Calculated properties

Within RPBE//rev-vdW-DF2, N2 on Mo(110) with 16.9 preadsorbed Si atoms per nm² (in-plane cell area 1.12 nm²) (remark: the same calculation in rev-vdW-DF2 missed its lab check on clean surfaces; it binds differently on the clean surface) is found to have a change in E_ads with respect to the pristine surface (positive = less strongly bound) of 0.83 eV.
Ru(C6H6)(chd) adsorbed on Ru(0001) precovered with 7.5 NH per nm² (1.59 nm² cell, chd: 1,3-cyclohexadiene) was studied in RPBE//rev-vdW-DF2 (remark: the same calculation in rev-vdW-DF2 missed its lab check on clean surfaces; it binds differently on the clean surface), where its change in E_ads with respect to the pristine surface (positive = less strongly bound) equals 0.12 eV.